compound; space group; case; functional; remark; result
originally pristine β-phase Si3N4(10-10) surface that has adsorbed 6.8 HCl per square nanometer; -; 1.32 nm² cell; r²SCAN+rVV10; a rebuilt layer, which a real surface needn't reach; number of back bonds broken in the simulation cell 6
Pd2Si; No. 189; stoichiometric crystal; PBEsol + transition-state theory with r²SCAN vibrations; "the same calculation in r2SCAN missed its lab check on diffusion in compounds; the vibrations may not be converged with the k-points; the crystal distorts easily, so it may depend on the cell; may be far off, as the crystal is nearly unstable; a lower path may exist"; "base-10 logarithm of the net-transport diffusion coefficient of palladium along [001], as distinct from its tracer value, in cm²/s at 100 °C -31.2; base-10 logarithm of the net-transport diffusion coefficient of palladium along [001], as distinct from its tracer value, in cm²/s at 300 °C -21.6; base-10 logarithm of the net-transport diffusion coefficient of palladium along [001], as distinct from its tracer value, in cm²/s at 400 °C -19.0"
reaction Al(acac)(CH3)* → Al(acac)* + CH3* on Mo(110); -; acac: acetylacetonate; harmonic transition-state theory on rev-vdW-DF2; this method missed its lab check on barriers; "decadic logarithm of the forward rate coefficient in s⁻¹ at 200 °C 2.0; decadic logarithm of the forward rate coefficient in s⁻¹ at 300 °C 3.8; decadic logarithm of the forward rate coefficient in s⁻¹ at 400 °C 5.0; log10(k_rev/s⁻¹) at 300 °C, per site at unit coverages 4.9"
a-SiO2 terminated by OH at an areal density of 4.1 nm⁻²; -; "band of the bend of OH bonded to Si (mixed with the Si-O stretch of OH bonded to Si; motion of the slab's own bonds; the higher in wavenumber of 2 such; one mode per cell) at the reacting site before the step O-H* + SiH2I2 → O-SiH2I* + HI, 1.5 nm² cell"; rev-vdW-DF2; "such values missed their lab check in r2SCAN+rVV10; one small patch, and a learned potential made the glass; less sure, as it couples to atoms that were held"; vibrational frequency in the harmonic approximation 852 1/cm
an isolated pair of neutral C and Pb atoms; -; lowest electronic state found, positive if the Pb end is positive; scalar-relativistic r²SCAN; -; "dipole moment at a separation of 1.8 Å 2.28 D; dipole moment at a separation of 2 Å 2.68 D"
GaN; -; Ga-site Cu, net spin 3 μB at charge +1 and 2 μB at charge 0; DD-r²SCAN; -; "donor level (+1/0) above E_v 0.52 eV; donor level (+1/0) below E_c 3.17 eV"
non-crystalline InGaZnO4 formed by cooling at 270 kelvin per picosecond; -; "O atom (bonded to 2 In, 1 Ga and 1 Zn; 3.04 Å from the defect) at an O vacancy holding one H (charge -1; as H on metal; the missing O was bonded to 2 In and 1 Ga; nearest metals Zn at 1.7 Å, In at 2.0 Å, In at 2.5 Å, Zn at 3.0 Å and Ga at 3.5 Å)"; r²SCAN; "such values missed their lab check; a learned potential made the glass; it may ionize in a larger cell; metals trap two of the electrons, and in HSE06 such forms are almost never as stable as charge +1"; "C_Q(¹⁷O) 1.63 MHz; EFG tensor asymmetry 0.38"
P21/c monoclinic phase of HfO2 with La dopants on 6.25% of cation sites and Ta co-dopants on 6.25%; -; clamped to the polar phase's (001) plane at +2% biaxial strain, in its own lowest orientation, one quasi-random Hf28La2Ta2O64 cell; HSE06 on r²SCAN+rVV10 geometries; not checked against measurements; theoretical VBM–CBM gap (counting any defect levels) 5.20 eV
reaction 2 Al(CH3CH(CH2)CH3)3(g) + NiCp(NO)(g) → NiAl(s) + AlCp(g) + 6 CH3C(CH2)CH3(g) + 3 H2(g) + NO(g); -; -; optB88-vdW//rev-vdW-DF2; this method missed its lab check, putting depositions too far uphill; "ΔE_elec of reaction 4.70 eV; reaction free energy at 200 °C with each gas at 1 bar -1.89 eV; reaction free energy at 300 °C with each gas at 1 bar -3.06 eV; reaction free energy at 400 °C with each gas at 1 bar -4.24 eV"
a-TiO2 with an OH site density of 4.1 sites/nm²; -; "reaction [C2H3O2]* + Hf(NMe2)4 → NMe2* + [C2H3O2]Hf(NMe2)3* (Hf(NMe2)4 = tetrakis(dimethylamido)hafnium) at a full inhibitor layer of acetic acid (bound by AcOH + OH* → C2H3O2* + H2O; 4.1 per nm²), 1.46 nm² cell"; r²SCAN+rVV10; "not checked against measurements; a higher saddle may lie on the way; an unconfirmed saddle; one patch of a glass that a learned potential made"; "ΔE‡ relative to the separated reactants -0.35 eV; activation barrier relative to the adsorbed state 0.60 eV"
Cu; No. 225; substitutional-interstitial Si-H pair (Si on the Cu site), 108-site supercell, 2.19 Å apart, sharing 4 host neighbours, H beside 5 Cu; RPBE on rescaled r²SCAN geometries; not checked against measurements; E_bind (> 0 attractive, < 0 repulsive) -0.284 eV
SiMe3(NHSiMe3) adsorbed on a free monolayer of h-BN; -; coverage 0.74 per nm², intact; r²SCAN+rVV10; not checked against measurements; E_ad (negative values indicate attraction to the surface) -0.50 eV